* alpha-quartz SiO2 in P3221, vacancy of Si next to interstitial H, net spin 2 μB at charge +1 and 1 μB at charge 0: r2SCAN (remark: one vibration describes it poorly; from an extrapolated curve; such values missed their lab check) Huang–Rhys factor on the q = +1 potential energy surface, starting from the q = 0 structure 41
* amorphous 2:3:1 indium-gallium-zinc oxide, In atom (with a share of the trapped electrons; neighbours O at 2.11, 2.18 and 2.21 Å; nearest metal Ga at 2.63 Å; 3.56 Å from the defect) at interstitial H (charge -1; as a hydroxyl; nearest metals Zn at 2.3 Å, Zn at 2.4 Å, Ga at 2.5 Å, Ga at 2.6 Å and Zn at 2.7 Å): r2SCAN ΔSCF (remark: not checked against measurements; a learned potential made the glass; metals trap two of the electrons, and in HSE06 such forms are almost never as stable as charge +1; without the cell's charged background, about 0.2 eV higher per unit of positive charge) In 3d core-level binding energy shift relative to the In average in the defect-free film -0.30 eV
* HfO2 in Pca21, Si on Hf's site next to Zr on Hf's site, charge -1, spin 1/2, about C1 symmetry, nucleus: Zr with 7 O at 2.06 to 2.26 Å, part of the defect, 3.26 Å from the atom with the most spin: r2SCAN on HSE06 geometries (remark: the electron may be partly the host's own) e²qQ/h (⁹¹Zr) 25.6 MHz, net spin within the atom's Voronoi cell 0.008 electrons
* amorphous In-Ga-O with In:Ga = 1:1, Ga atom (bonded to 4 O; 3.71 Å from the defect) at an O vacancy (charge 0; the missing O was bonded to 1 In and 2 Ga; nearest metals Ga at 1.4 Å, In at 1.9 Å, Ga at 2.2 Å, In at 3.6 Å and Ga at 3.7 Å): HSE06 on r2SCAN geometries (remark: such values missed their lab check; a learned potential made the glass) ⁷¹Ga quadrupolar coupling constant C_Q 34.1 MHz
* exchange reaction B(CH2CH3)2(CH3)(g) + Zn(C2H5)2(g) → B(CH2CH3)3(g) + Zn(C2H5)(CH3)(g): PBE0-D3(BJ)//ωB97X-D3(BJ) (remark: not checked against measurements) molar reaction enthalpy Δ_rH at T = 298 K -11.0 kJ/mol
* MgZnSe2 in P-4m2, tetragonal, palladium replacing zinc, ordered alloy: r2SCAN+rVV10 with HSE06 band edges (remark: such peaks were too low in GaN) photoluminescence peak energy for radiative recombination of a valence-band hole with the defect in charge state -1 1.38 eV
* amorphous 1:3:6 indium-gallium-zinc oxide, O atom (neighbours Zn at 1.90 Å (which has 4 O), Zn at 1.92 Å (4 O), Zn at 1.96 Å (4 O), Zn at 2.34 Å (4 O); 2.35 Å from the defect) at an O vacancy (charge 0; the missing O was bonded to 1 Ga and 3 Zn; nearest metals Zn at 1.5 Å, Ga at 1.6 Å, Zn at 2.0 Å, Zn at 2.7 Å and Zn at 3.5 Å), broadened by 1 eV, energy scale aligned to the experimental peak of ZnO: r2SCAN with half a core hole (remark: not checked against measurements; a learned potential made the glass) O K-edge XANES peak height (absolute cross section, peak 1 of 3) 1.15 Mb, peak absorption cross section at the oxygen K edge (2nd peak out of 3) 0.92 Mb, σ_peak (O K-edge XAS, peak 3 of 3) 0.58 Mb
* Al(C2H5)3* → Al(C2H5)2* + C2H5* on hfac-precovered (2.2 nm⁻²) Al-terminated θ-CuAl2(001), 1.83 nm² cell, hfac: hexafluoroacetylacetonate: harmonic transition-state theory on rev-vdW-DF2 (remark: this method missed its lab check on clean surfaces' barriers; the barrier may be too high, as the path starts above the reactants' lowest state; the surface itself rearranges; counts from the reactant's rearranged layer; the top may be too high, as its layer is in a higher form than the reactant's; the search may have missed a lower arrangement of the layer; any barrier to entering the layer is left out; only an estimate, as no saddle converged; may be too fast, as any rise to the separated fragments isn't counted) log10 of the reactive sticking coefficient at 300 °C, neglecting site blocking by the layer -5.4
* anatase TiO2 with 2 W for Ti and 1 Ti vacancy in 16 formula units, lowest arrangement found, stress-free, space group C2, the ideal anatase cell's axes a ≤ b, single domain at 0 K and fixed strain: PBEsol (remark: the same calculation in r2SCAN+rVV10 missed its lab check) mean zero-frequency dielectric permittivity ε(0) 50.9, static dielectric tensor component ε_aa 63.8, static permittivity ε_b 63.8, static relative permittivity along the c axis 24.9
* polar orthorhombic (Pca21) Hf0.5Zr0.5O2 with Ba on 3.12% of the cation sites and compensating vacancies on 1.56% of the O sites, clamped to the polar phase's (111) plane at 0% biaxial strain, in its own lowest orientation, one quasi-random Zr16Hf15BaO63 cell: LDA (remark: not checked against measurements) energy difference from the polar Pca2_1 film, E − E_film(Pca2_1) 0.0 meV per formula unit
* GaAlAs2 (P-4m2) with Zn on 12.5% of the Ga sites (1.4×10²¹ cm⁻³), ordered alloy, periodic array of neutral dopants, at the undoped r2SCAN lattice, no spin-orbit coupling: LAK on r2SCAN geometries (remark: not checked against measurements) depth of E_F below the valence-band edge for rigid undoped-host bands with the same hole count 0.285 eV, DOS at the Fermi level in the rigid-band approximation (undoped host, same hole density) 7.7e+21 per eV per cm³
* reactant adduct of the vapor-phase abstraction step In(CH3)3 + Br → In(CH2)(CH3)2 + HBr, doublet state: PBE0-D3(BJ)//ωB97X-D3(BJ) (remark: not checked against measurements) ΔH_298 with respect to the isolated reactants -138.0 kJ/mol